Calculated properties

Formula & Symmetry & Case & Theory & Remark & Result \\
\hline
rubidium-intercalated graphite (RbC$_8$) & - & relaxed using the r2SCAN functional, a the shortest axis and c the longest & r2SCAN with spin–orbit coupling + Boltzmann transport with a constant mean free path & the same calculation in r2SCAN missed its lab check; so anisotropic that a polycrystal's value can lie far from the mean & ordinary low-field Hall coefficient R$_H$ for B ∥ a at 295 K (negative for electrons) -13.1 ×10⁻¹⁰ m³/C; ordinary low-field Hall coefficient R$_H$ for B ∥ b at 295 K (negative for electrons) 0.195 ×10⁻¹⁰ m³/C; low-field ordinary Hall coefficient R$_H$ at 295 K for B ∥ c 0.947 ×10⁻¹⁰ m³/C; ordinary Hall coefficient R$_0$ in the weak-field limit at 295 K, averaged over directions (negative for electron-like carriers) -3.99 ×10⁻¹⁰ m³/C \\
hexagonal Au$_2$La & P6/mmm & - & RPBE + Boltzmann transport with electron-phonon scattering & the same calculation in r2SCAN missed its lab check on Hall coefficients for a constant mean free path; the lattice has imaginary phonons at 295 K in one or more functionals; the phonons aren't converged & ordinary low-field Hall coefficient R$_H$ for B ∥ a at 295 K (negative for electrons) 0.393 ×10⁻¹⁰ m³/C; low-field ordinary Hall coefficient R$_H$ at 295 K for B ∥ c 0.179 ×10⁻¹⁰ m³/C; ordinary Hall coefficient R$_0$ in the weak-field limit at 295 K, averaged over directions (negative for electron-like carriers) 0.322 ×10⁻¹⁰ m³/C; phonon-limited Hall mobility at 295 K from direction-averaged transport coefficients 0.95 cm²/Vs \\
hexagonal Re$_2$Y & P6$_3$/mmc & at the r2SCAN equilibrium geometry & r2SCAN with spin–orbit coupling + Boltzmann transport with a constant relaxation time & the same calculation in r2SCAN missed its lab check on Hall coefficients for a constant mean free path; the mean Hall coefficient's sign depends on the scattering that is assumed & ordinary low-field Hall coefficient R$_H$ for B ∥ a at 295 K (negative for electrons) 2.14 ×10⁻¹⁰ m³/C; low-field ordinary Hall coefficient R$_H$ at 295 K for B ∥ c 6.77 ×10⁻¹⁰ m³/C; ordinary Hall coefficient R$_0$ in the weak-field limit at 295 K, averaged over directions (negative for electron-like carriers) 3.68 ×10⁻¹⁰ m³/C \\
cubic CdLi$_2$Pb & Fm$\bar{3}$m & at the r2SCAN equilibrium geometry & HSE06 + Boltzmann transport with a constant mean free path & the same calculation in r2SCAN missed its lab check; the mean Hall coefficient's sign depends on the scattering that is assumed & 295 K ordinary Hall coeff. (low field, − for electrons, + for holes) 0.897 ×10⁻¹⁰ m³/C \\